Relaxed structures from a DFT study of Sn on Si's site at the Si core of the Frank partial of vacancy type in SiC (P63mc)

They can include metastable forms and reference structures, such as a clean host or a free molecule. Learned potentials proposed many of the starting structures, and made any amorphous part.

The defect in the dipole's cell (C360Si359Sn, charge -2), relaxed in r2SCAN:
720
Lattice="15.9459 -19.0004 0.0069 16.0182 19.0004 0.1043 0 0 12.3107" pbc="T T T"
Si 19.471 -8.433 0.046
C 14.194 -6.484 0.046
C 21.249 -9.001 0.051
Si 24.791 -8.05 0.067
C 19.475 -6.549 0.063
Si 15.98 -5.926 0.06
Si 21.23 -5.864 0.068
C 16.026 -4.058 0.089
C 21.238 -4.004 0.081
C 10.707 -3.706 0.062
Si 17.792 -3.435 0.089
Si 12.547 -3.335 0.092
Si 22.976 -3.31 0.071
C 17.867 -1.565 0.112
Si 16.131 -0.933 0.13
Si 21.351 -0.9 0.102
C 16.111 0.93 0.149
C 21.239 0.918 0.142
Si 19.527 1.542 0.132
C 8.986 2.863 0.116
C 14.29 3.409 0.144
C 19.489 3.418 0.115
Si 10.732 3.744 0.145
Si 21.258 3.967 0.105
Si 16.033 4.053 0.127
C 10.688 5.602 0.11
Si 7.117 5.745 0.065
C 21.279 5.841 0.093
C 16.01 5.927 0.107
Si 12.459 6.373 0.11
Si 17.775 6.564 0.099
C 7.126 7.65 0.065
C 12.468 8.25 0.093
C 17.77 8.459 0.085
Si 10.66 8.68 0.086
Si 15.994 9.073 0.086
C 10.661 10.56 0.07
C 12.687 -1.51 0.167
Si 10.978 -0.87 0.222
Si 14.383 1.549 0.18
C 11.038 0.918 0.279
Si 9.219 1.022 0.39
Si 6.353 0.229 1.226
C 7.998 -3.318 1.408
Si 4.458 -2.308 1.427
C 4.494 -0.358 1.355
Si 0.791 0.324 1.45
C 16.789 -16.749 1.487
C 18.621 -14.199 1.527
C 13.241 -14.019 1.52
Si 15.036 -13.479 1.525
C 15.047 -11.561 1.548
C 9.732 -11.091 1.529
Si 13.288 -10.815 1.544
C 7.946 -8.387 1.507
Si 11.514 -8.144 1.543
C 6.166 -5.676 1.481
Si 7.97 -5.226 1.466
C 2.633 -2.904 1.459
C 6.349 2.284 1.481
Si 2.665 2.878 1.48
Si 20.407 -13.518 1.551
C 20.402 -11.59 1.576
Si 18.609 -10.994 1.564
C 18.597 -9.096 1.58
C 13.267 -8.923 1.557
C 23.92 -8.755 1.606
Si 16.829 -8.453 1.576
Si 22.114 -8.308 1.596
C 16.84 -6.566 1.597
C 22.107 -6.445 1.607
C 11.519 -6.261 1.557
Si 18.607 -5.934 1.605
Si 13.338 -5.829 1.587
Si 23.852 -5.713 1.61
C 18.638 -4.065 1.625
C 13.395 -3.98 1.627
C 23.799 -3.902 1.624
Si 15.181 -3.415 1.632
Si 20.39 -3.4 1.625
Si 9.816 -3.011 1.604
Si 25.435 -2.986 1.625
C 20.484 -1.546 1.64
Si 24.22 -1.068 1.603
C 30.901 -0.302 1.577
C 25.292 0.473 1.564
Si 27.183 0.603 1.603
C 27.372 2.568 1.617
Si 29.191 3.046 1.608
Si 8.036 3.306 1.629
C 22.097 3.351 1.644
Si 23.884 3.786 1.613
C 8.029 5.216 1.617
C 23.936 5.646 1.616
C 18.642 5.927 1.639
Si 25.754 6.006 1.624
Si 9.777 6.096 1.641
Si 15.128 6.532 1.644
Si 20.422 6.495 1.631
C 9.797 7.978 1.627
Si 7.981 8.371 1.607
C 15.124 8.418 1.629
C 20.419 8.385 1.62
Si 23.994 8.719 1.619
Si 13.331 8.938 1.628
Si 18.659 9.069 1.621
C 13.322 10.835 1.614
C 18.644 10.971 1.608
Si 11.512 11.296 1.61
Si 22.203 11.411 1.606
Si 16.861 11.627 1.609
C 11.498 13.207 1.603
C 16.845 13.551 1.596
Si 13.232 14.069 1.619
Si 18.641 14.17 1.586
Si 14.997 16.747 1.603
C 29.195 -2.996 1.73
C 15.272 -1.553 1.67
Si 13.548 -0.914 1.703
Si 18.73 -0.933 1.652
C 13.559 0.927 1.731
C 18.672 0.927 1.671
Si 22.192 1.481 1.69
Si 16.949 1.559 1.683
C 11.676 3.32 1.694
C 16.891 3.438 1.666
Si 13.409 3.988 1.68
Si 18.645 4.047 1.654
C 13.371 5.839 1.652
C 9.947 -1.179 1.791
Si 11.824 1.506 1.792
C 8.761 -0.07 2.039
C 7.281 -0.562 2.609
Si 7.181 -2.512 2.902
Si 3.566 0.305 2.93
C 14.048 -16.685 3.034
Si 15.874 -16.096 3.033
Si 8.847 -7.851 3.046
C 8.833 -5.949 3.022
Si 5.314 -4.951 3.013
C 5.348 -3.005 2.975
C 1.725 -0.325 2.975
C 3.589 2.237 3.009
Si 5.404 2.907 3.03
C 15.918 -14.168 3.059
Si 17.714 -13.554 3.069
Si 12.383 -13.288 3.063
C 17.719 -11.635 3.096
C 12.388 -11.373 3.079
Si 15.944 -10.965 3.092
Si 21.264 -10.886 3.123
Si 10.637 -10.567 3.07
C 15.936 -9.07 3.109
C 21.249 -9 3.13
C 10.602 -8.672 3.076
Si 14.178 -8.362 3.102
Si 19.471 -8.433 3.125
Si 24.797 -8.041 3.145
C 14.194 -6.484 3.124
C 19.475 -6.548 3.142
C 24.796 -6.174 3.145
Si 15.98 -5.926 3.138
Si 21.23 -5.863 3.147
Si 10.66 -5.571 3.095
Si 26.519 -5.263 3.147
C 10.707 -3.706 3.139
C 26.485 -3.34 3.143
C 23.146 -1.421 3.149
C 28.083 -0.261 3.12
Si 29.961 0.356 3.122
Si 24.451 1.265 3.094
C 24.711 3.106 3.146
C 5.384 4.87 3.082
Si 7.117 5.745 3.143
C 7.126 7.65 3.143
C 10.662 10.559 3.149
C 21.306 10.843 3.146
Si 19.541 11.581 3.144
C 19.531 13.503 3.127
Si 15.936 14.182 3.137
C 15.931 16.113 3.133
Si 17.74 16.748 3.108
C 16.025 -4.058 3.167
C 21.234 -4.003 3.164
Si 17.791 -3.434 3.168
Si 12.547 -3.334 3.169
Si 22.969 -3.308 3.158
Si 28.17 -2.342 3.169
C 17.866 -1.565 3.19
C 12.687 -1.51 3.245
Si 16.131 -0.933 3.208
Si 21.348 -0.899 3.181
C 16.111 0.93 3.227
C 21.238 0.919 3.219
Si 19.526 1.543 3.21
C 8.986 2.863 3.193
Si 26.539 3.341 3.155
C 14.289 3.409 3.221
C 19.488 3.418 3.193
Si 10.732 3.744 3.223
Si 21.257 3.967 3.183
Si 16.033 4.053 3.205
C 26.607 5.266 3.164
C 10.688 5.602 3.188
C 21.278 5.841 3.17
C 16.01 5.927 3.185
Si 23.078 6.319 3.158
Si 12.459 6.372 3.187
Si 17.776 6.563 3.177
C 12.468 8.25 3.17
C 23.078 8.202 3.157
C 17.771 8.458 3.163
Si 10.66 8.68 3.164
Si 21.324 8.947 3.157
Si 15.996 9.071 3.164
C 15.98 10.972 3.151
Si 14.18 11.541 3.155
C 14.16 13.47 3.152
Si 10.978 -0.87 3.3
Si 14.383 1.549 3.258
C 11.038 0.918 3.357
Si 9.219 1.022 3.468
Si 6.353 0.229 4.303
C 4.495 -0.358 4.433
Si 7.971 -5.226 4.543
C 7.999 -3.319 4.485
C 2.64 -2.904 4.539
Si 4.462 -2.308 4.506
Si 0.789 0.322 4.527
C 16.786 -16.752 4.565
C 18.62 -14.2 4.604
C 13.238 -14.03 4.597
Si 15.032 -13.485 4.603
Si 20.406 -13.519 4.628
C 15.045 -11.565 4.626
C 9.732 -11.092 4.607
Si 18.608 -10.995 4.642
Si 13.287 -10.817 4.621
C 13.267 -8.924 4.635
C 7.946 -8.387 4.585
Si 11.514 -8.144 4.62
C 11.518 -6.261 4.634
C 6.167 -5.676 4.559
C 25.29 0.466 4.641
C 6.349 2.284 4.559
Si 2.663 2.877 4.557
C 20.401 -11.59 4.653
C 18.597 -9.097 4.658
C 23.923 -8.751 4.682
Si 16.829 -8.454 4.654
Si 22.117 -8.305 4.673
C 16.84 -6.566 4.675
C 22.114 -6.44 4.683
Si 18.607 -5.934 4.683
Si 13.338 -5.829 4.664
Si 23.862 -5.706 4.684
C 18.636 -4.064 4.704
C 13.394 -3.98 4.704
C 23.835 -3.892 4.688
Si 15.18 -3.415 4.71
Si 20.388 -3.399 4.704
Si 9.817 -3.011 4.681
Si 25.482 -2.959 4.685
C 29.115 -2.941 4.698
C 15.272 -1.553 4.747
C 20.482 -1.545 4.719
Si 24.217 -1.069 4.678
Si 18.729 -0.932 4.73
C 30.903 -0.307 4.656
Si 27.187 0.529 4.662
C 18.672 0.928 4.749
C 27.374 2.53 4.682
Si 29.186 3.029 4.683
Si 8.036 3.306 4.707
C 16.891 3.438 4.744
C 22.097 3.35 4.722
Si 23.883 3.785 4.69
Si 18.645 4.047 4.732
C 8.029 5.216 4.694
C 23.936 5.646 4.694
C 13.371 5.839 4.729
C 18.641 5.927 4.717
Si 25.754 6.005 4.702
Si 9.777 6.096 4.719
Si 15.128 6.532 4.722
Si 20.422 6.495 4.708
C 9.796 7.978 4.704
Si 7.982 8.374 4.684
C 15.124 8.418 4.706
C 20.42 8.384 4.698
Si 23.994 8.719 4.697
Si 13.33 8.936 4.707
Si 18.66 9.069 4.699
C 13.319 10.833 4.693
C 18.645 10.97 4.686
Si 11.51 11.299 4.687
Si 22.204 11.411 4.683
Si 16.862 11.626 4.687
C 11.496 13.212 4.68
C 16.849 13.549 4.675
Si 13.22 14.083 4.681
Si 18.644 14.17 4.665
Si 14.977 16.753 4.663
Si 13.548 -0.914 4.78
C 13.559 0.927 4.809
Si 22.193 1.481 4.767
Si 16.949 1.56 4.761
C 11.676 3.32 4.772
Si 13.409 3.988 4.757
C 9.948 -1.179 4.869
Si 11.824 1.506 4.869
C 8.762 -0.07 5.117
C 7.282 -0.562 5.687
Si 7.183 -2.512 5.98
Si 3.565 0.304 6.007
C 14.047 -16.689 6.112
Si 15.872 -16.099 6.11
C 15.917 -14.17 6.137
Si 17.713 -13.556 6.147
Si 12.382 -13.293 6.139
Si 10.637 -10.567 6.147
Si 8.847 -7.851 6.124
C 8.833 -5.949 6.1
Si 5.316 -4.951 6.091
C 5.352 -3.005 6.053
C 1.724 -0.326 6.052
C 3.588 2.236 6.086
Si 5.403 2.907 6.108
C 17.718 -11.636 6.174
C 12.387 -11.376 6.156
Si 15.943 -10.967 6.169
Si 21.264 -10.885 6.2
C 15.935 -9.071 6.186
C 21.251 -8.999 6.206
C 10.602 -8.672 6.153
Si 14.178 -8.362 6.18
Si 19.472 -8.433 6.201
Si 24.797 -8.039 6.223
C 14.193 -6.484 6.201
C 19.477 -6.548 6.219
C 24.798 -6.171 6.223
Si 15.979 -5.926 6.215
Si 21.233 -5.862 6.223
Si 10.66 -5.571 6.173
Si 26.518 -5.257 6.224
C 16.024 -4.058 6.244
C 21.245 -4.001 6.236
C 10.707 -3.706 6.217
Si 17.789 -3.434 6.245
Si 12.547 -3.334 6.247
Si 22.986 -3.308 6.227
C 26.486 -3.333 6.223
Si 28.158 -2.329 6.214
C 23.149 -1.422 6.225
C 28.08 -0.27 6.202
Si 29.96 0.353 6.2
Si 24.454 1.262 6.169
C 24.711 3.102 6.222
Si 26.542 3.323 6.225
C 5.384 4.87 6.159
C 26.607 5.257 6.237
Si 7.117 5.745 6.221
C 21.278 5.841 6.248
Si 23.077 6.319 6.235
C 7.126 7.651 6.22
C 12.467 8.248 6.248
C 23.078 8.202 6.235
C 17.77 8.459 6.24
Si 10.66 8.68 6.241
Si 21.324 8.947 6.234
Si 15.994 9.072 6.242
C 10.662 10.56 6.225
C 21.306 10.843 6.224
C 15.977 10.975 6.228
Si 14.177 11.546 6.227
Si 19.542 11.58 6.222
C 14.153 13.484 6.216
C 19.534 13.502 6.205
Si 15.933 14.183 6.21
C 15.912 16.112 6.197
Si 17.733 16.748 6.179
C 17.865 -1.564 6.268
C 12.687 -1.51 6.323
Si 16.13 -0.933 6.286
Si 21.35 -0.9 6.258
C 16.111 0.93 6.305
C 21.239 0.919 6.297
Si 14.383 1.549 6.335
Si 19.526 1.543 6.288
C 8.986 2.863 6.271
C 14.289 3.409 6.299
C 19.488 3.418 6.27
Si 10.732 3.744 6.3
Si 21.257 3.967 6.26
Si 16.033 4.053 6.283
C 10.687 5.602 6.265
C 16.01 5.927 6.263
Si 12.458 6.372 6.265
Si 17.775 6.564 6.254
Si 10.978 -0.87 6.378
C 11.038 0.918 6.434
Si 9.219 1.022 6.545
Si 6.353 0.229 7.381
C 4.495 -0.358 7.51
C 16.786 -16.752 7.642
C 6.167 -5.676 7.637
Si 7.971 -5.226 7.621
C 7.999 -3.319 7.564
C 2.639 -2.904 7.61
Si 4.462 -2.308 7.58
Si 0.789 0.322 7.605
C 6.349 2.284 7.636
Si 2.663 2.877 7.635
C 18.62 -14.2 7.682
C 13.238 -14.029 7.674
Si 15.032 -13.485 7.68
Si 20.406 -13.519 7.705
C 15.045 -11.565 7.703
C 20.401 -11.59 7.73
C 9.732 -11.091 7.683
Si 18.608 -10.995 7.718
Si 13.287 -10.817 7.698
C 18.597 -9.097 7.734
C 13.267 -8.924 7.712
Si 16.829 -8.454 7.73
C 7.946 -8.387 7.663
Si 11.514 -8.144 7.698
C 11.518 -6.261 7.712
Si 13.338 -5.829 7.742
C 29.115 -2.941 7.73
C 30.903 -0.307 7.734
C 25.29 0.466 7.719
Si 27.187 0.529 7.74
C 16.849 13.549 7.748
Si 13.22 14.083 7.749
Si 18.644 14.17 7.74
Si 14.977 16.753 7.732
C 23.923 -8.751 7.759
Si 22.117 -8.305 7.75
C 16.84 -6.566 7.751
C 22.114 -6.44 7.76
Si 18.607 -5.934 7.758
Si 23.862 -5.706 7.762
C 18.636 -4.064 7.777
C 13.394 -3.98 7.782
C 23.835 -3.892 7.764
Si 15.18 -3.415 7.788
Si 20.388 -3.399 7.775
Si 9.817 -3.011 7.76
Si 25.482 -2.959 7.764
C 15.272 -1.553 7.825
C 20.482 -1.545 7.795
Si 24.217 -1.069 7.756
Si 18.729 -0.932 7.807
C 18.672 0.928 7.827
Si 22.192 1.481 7.845
Si 16.949 1.56 7.838
C 27.374 2.531 7.759
Si 29.186 3.029 7.759
Si 8.036 3.306 7.785
C 11.676 3.32 7.85
C 16.891 3.438 7.822
C 22.097 3.351 7.799
Si 23.883 3.786 7.766
Si 13.409 3.988 7.835
Si 18.645 4.047 7.809
C 8.029 5.216 7.771
C 23.936 5.646 7.771
C 13.371 5.839 7.807
C 18.641 5.927 7.794
Si 25.754 6.006 7.776
Si 9.777 6.096 7.797
Si 15.128 6.532 7.8
Si 20.422 6.495 7.786
C 9.796 7.978 7.782
Si 7.982 8.374 7.761
C 15.124 8.418 7.784
C 20.42 8.384 7.775
Si 23.994 8.719 7.774
Si 13.33 8.936 7.783
Si 18.66 9.069 7.776
C 13.319 10.833 7.766
C 18.645 10.97 7.763
Si 11.51 11.299 7.763
Si 22.204 11.411 7.761
Si 16.862 11.626 7.763
C 11.496 13.212 7.755
C 9.948 -1.179 7.947
Si 13.548 -0.914 7.858
C 13.559 0.927 7.886
Si 11.824 1.506 7.947
C 8.761 -0.07 8.194
C 7.281 -0.562 8.764
C 5.348 -3.005 9.13
Si 7.181 -2.512 9.058
C 1.725 -0.325 9.129
Si 3.566 0.305 9.084
C 14.048 -16.684 9.19
Si 15.874 -16.096 9.188
C 15.918 -14.168 9.215
Si 17.714 -13.554 9.224
Si 12.383 -13.288 9.215
C 12.388 -11.372 9.233
Si 15.944 -10.965 9.246
Si 10.637 -10.567 9.224
C 10.602 -8.672 9.231
Si 8.847 -7.851 9.201
C 8.833 -5.949 9.178
Si 5.314 -4.951 9.169
Si 24.451 1.266 9.244
C 3.589 2.237 9.164
Si 5.404 2.907 9.185
C 5.384 4.87 9.236
Si 17.74 16.748 9.25
C 17.719 -11.635 9.251
Si 21.264 -10.886 9.277
C 15.936 -9.07 9.263
C 21.249 -9 9.283
Si 14.178 -8.361 9.257
Si 19.471 -8.433 9.278
Si 24.797 -8.041 9.3
C 14.194 -6.484 9.279
C 19.475 -6.548 9.295
C 24.796 -6.174 9.301
Si 15.98 -5.926 9.293
Si 21.23 -5.863 9.299
Si 10.66 -5.571 9.25
Si 26.519 -5.263 9.302
C 16.025 -4.058 9.321
C 21.234 -4.003 9.308
C 10.707 -3.706 9.295
Si 17.791 -3.434 9.322
Si 12.547 -3.334 9.325
Si 22.969 -3.308 9.295
C 26.485 -3.34 9.304
Si 28.17 -2.342 9.259
C 17.866 -1.565 9.345
C 23.146 -1.421 9.301
Si 21.348 -0.899 9.335
C 28.083 -0.261 9.285
Si 29.961 0.357 9.277
C 8.986 2.863 9.348
C 24.711 3.106 9.298
Si 26.539 3.342 9.294
C 19.488 3.418 9.348
Si 21.257 3.967 9.338
C 26.607 5.267 9.311
C 10.688 5.602 9.343
Si 7.117 5.745 9.298
C 21.278 5.841 9.326
C 16.01 5.927 9.34
Si 23.078 6.319 9.312
Si 12.459 6.372 9.343
Si 17.776 6.563 9.332
C 7.126 7.65 9.297
C 12.468 8.25 9.326
C 23.078 8.202 9.312
C 17.771 8.458 9.318
Si 10.66 8.68 9.318
Si 21.324 8.947 9.312
Si 15.996 9.071 9.319
C 10.662 10.559 9.302
C 21.306 10.843 9.302
C 15.98 10.972 9.305
Si 14.18 11.541 9.298
Si 19.541 11.581 9.3
C 14.16 13.47 9.28
C 19.531 13.503 9.283
Si 15.936 14.182 9.283
C 15.931 16.113 9.26
C 12.687 -1.51 9.4
Si 16.131 -0.933 9.363
C 16.111 0.93 9.383
C 21.238 0.919 9.375
Si 14.383 1.549 9.413
Si 19.526 1.543 9.366
C 14.29 3.409 9.377
Si 10.732 3.744 9.378
Si 16.033 4.053 9.36
Si 10.978 -0.87 9.455
C 11.038 0.918 9.512
Si 9.219 1.022 9.623
Si 6.353 0.229 10.458
C 7.998 -3.319 10.641
C 4.494 -0.358 10.588
C 16.789 -16.749 10.72
C 7.946 -8.387 10.74
C 6.166 -5.676 10.715
Si 7.97 -5.226 10.699
C 29.196 -2.995 10.697
C 2.633 -2.904 10.691
Si 4.458 -2.308 10.66
Si 0.791 0.324 10.682
C 6.349 2.284 10.714
Si 2.665 2.878 10.712
C 18.621 -14.199 10.759
C 13.241 -14.019 10.751
Si 15.036 -13.479 10.758
Si 20.407 -13.518 10.783
C 15.047 -11.561 10.781
C 20.402 -11.59 10.808
C 9.732 -11.091 10.761
Si 18.609 -10.994 10.796
Si 13.288 -10.815 10.776
C 18.597 -9.096 10.812
C 13.267 -8.923 10.79
C 23.92 -8.755 10.835
Si 16.829 -8.453 10.808
Si 22.114 -8.308 10.827
Si 11.514 -8.144 10.775
C 16.84 -6.566 10.829
C 22.107 -6.445 10.837
C 11.519 -6.261 10.789
Si 18.607 -5.934 10.836
Si 13.338 -5.829 10.82
Si 23.852 -5.713 10.837
C 23.799 -3.902 10.829
Si 9.816 -3.011 10.837
Si 25.435 -2.987 10.825
Si 24.22 -1.068 10.832
C 30.902 -0.302 10.813
C 25.292 0.473 10.797
Si 27.183 0.603 10.799
C 27.372 2.568 10.824
Si 29.191 3.047 10.834
Si 23.884 3.787 10.844
C 8.029 5.216 10.849
C 23.936 5.647 10.849
Si 7.981 8.371 10.838
C 13.322 10.835 10.844
C 18.644 10.971 10.841
Si 11.512 11.297 10.839
Si 22.203 11.411 10.839
Si 16.861 11.628 10.841
C 11.498 13.207 10.833
C 16.845 13.551 10.827
Si 13.232 14.069 10.811
Si 18.641 14.17 10.818
Si 14.998 16.747 10.791
C 18.638 -4.065 10.856
C 13.395 -3.98 10.86
Si 15.181 -3.415 10.865
Si 20.39 -3.4 10.854
C 15.272 -1.553 10.903
C 20.484 -1.546 10.873
Si 13.548 -0.914 10.936
Si 18.73 -0.933 10.885
C 18.672 0.927 10.905
Si 22.193 1.481 10.923
Si 16.949 1.559 10.916
Si 8.036 3.306 10.862
C 11.676 3.32 10.927
C 16.891 3.438 10.9
C 22.097 3.351 10.877
Si 13.409 3.988 10.913
Si 18.645 4.047 10.887
C 13.371 5.839 10.885
C 18.642 5.927 10.872
Si 25.754 6.007 10.854
Si 9.777 6.096 10.874
Si 15.128 6.532 10.878
Si 20.422 6.495 10.864
C 9.797 7.978 10.859
C 15.124 8.418 10.862
C 20.419 8.385 10.853
Si 23.994 8.719 10.852
Si 13.331 8.938 10.861
Si 18.659 9.069 10.854
C 9.947 -1.179 11.024
C 13.559 0.927 10.964
Si 11.824 1.506 11.025
C 8.761 -0.07 11.272
C 7.281 -0.562 11.842
Si 7.18 -2.512 12.135
Si 5.313 -4.951 12.246
C 5.348 -3.005 12.208
C 1.724 -0.325 12.208
Si 3.566 0.305 12.162
C 3.589 2.237 12.242
C 14.065 -16.651 12.267
Si 15.884 -16.08 12.266
C 15.924 -14.158 12.292
Si 17.718 -13.549 12.302
Si 12.384 -13.286 12.294
C 17.721 -11.632 12.329
C 12.389 -11.371 12.311
Si 15.945 -10.964 12.324
Si 10.637 -10.566 12.303
C 15.936 -9.069 12.341
C 10.602 -8.672 12.309
Si 14.178 -8.361 12.335
Si 8.847 -7.851 12.279
C 8.832 -5.949 12.256
Si 10.66 -5.571 12.328
Si 24.453 1.267 12.325
Si 5.404 2.907 12.263
C 5.384 4.87 12.315
Si 17.73 16.749 12.334
Si 21.264 -10.886 12.355
C 24.781 -6.189 12.378
Si 26.495 -5.301 12.38
C 26.321 -3.437 12.38
Sn 28.105 -2.229 12.37
C 23.151 -1.423 12.38
C 28.094 -0.026 12.357
Si 29.986 0.414 12.355
C 24.712 3.107 12.377
Si 26.539 3.343 12.38
C 26.608 5.267 12.393
Si 23.078 6.319 12.39
C 23.078 8.202 12.39
Si 21.324 8.948 12.39
C 21.305 10.843 12.379
C 15.976 10.977 12.383
Si 14.176 11.549 12.382
Si 19.54 11.581 12.377
C 14.151 13.489 12.371
C 19.53 13.504 12.36
Si 15.93 14.184 12.365
C 15.909 16.114 12.352
